Computed values

At the PET-OMat-S (machine-learned potential) level, Pd2PtNi5 in #65 shows a formation energy of 0.0 eV per atom.
According to MACE-MPA-0 (machine-learned potential), Sc3Nb3Rh4In6 in Amm2 has a formation energy of -0.4 eV per atom.